Simulation summary

DFT-r2SCAN gives C diffusion along the coincidence interface of Mo(001) with TiN(001) (8:9 coincidence cell, rotation angle 45°, TiN strained by -0.7% and -0.7%) (remark: this method missed its lab check; an idealized interface) a diffusion barrier of interstitial C along [010] of 2.27 eV and a diffusion barrier of interstitial C along [-100] of 2.27 eV.